Simulation summary

At the PBEsol level, SnY3Mg2 (P-3m1) shows a c33 of 121.4 GPa, a c44 of 25.32 GPa, a direction-averaged Drude plasma frequency of 2.489 eV, a free-carrier plasma energy in the ab plane of 2.185 eV, an unscreened plasma frequency along c of 3.006 eV and a ρ_0λ averaged over transport directions of 25.95 10⁻¹⁶ Ω m².

According to PBEsol, W2Sr3O9 (R-3m) has a c33 of 195.0 GPa, a c44 of 52.36 GPa, a Poisson's ratio (Hill) of 0.271, a v_L (polycrystal) of 5.398 km s⁻¹, a polycrystalline transverse sound velocity of 3.026 km s⁻¹ and a Θ_D (elastic) of 429.4 K.